Computed values

| crystal | symmetry | theory | remark | effective mass of electrons [mₑ] |
|---|---|---|---|---|
| monoclinic MgZn2Cd3Se3Te3 | Cm, no. 8 | r²SCAN | - | 0.13 |
| trigonal BaCd2O3 | P-3m1, no. 164 | PBEsol+SOC | - | 0.23 |
| rhombohedral CsSbTe2 | R-3m, no. 166 | r²SCAN | - | 0.16 |
| tetragonal InGa2Al3P6 | P-4m2, no. 115 | r²SCAN | doubtful | 0.42 |
| CsRbTe | F-43m | r2SCAN+rVV10 | - | 0.32 |
| rhombohedral ordered Al0.25Sc0.25In0.5N | R-3m, no. 166 | r²SCAN | doubtful: two programs disagree under PBEsol | 0.56 |
| orthorhombic Ag2AlF5 | Immm, no. 71 | optPBE-vdW | - | 0.56 |
| monoclinic AgBSe2 | C2/c, no. 15 | GGA-PBEsol | doubtful | 0.45 |
| rhombohedral Sc3In3BN7 | R3m, no. 160 | LDA | - | 0.34 |
| trigonal CaMgVI6 | P312, no. 149 | r2SCAN+D3(BJ)-ATM | doubtful | 3.06 |
| rhombohedral ordered Sn0.2Ge0.8S0.4Se0.6 | R3m, no. 160 | r²SCAN | doubtful: it relaxed to a cell whose proportions differ from the given one's by over 8% | 0.24 |
| trigonal ordered Cs1.5Rb0.5NaSb | P3m1, no. 156 | GGA-PBEsol | - | 0.14 |